Simulation summary

Within RPBE at r2SCAN's lattice, interstitial H in cubic BAs in F-43m (charge -1, C3v symmetry) is found to have a defect bond length d_H-B from a single-k-point calculation in the 64-site supercell of 1.224 Å.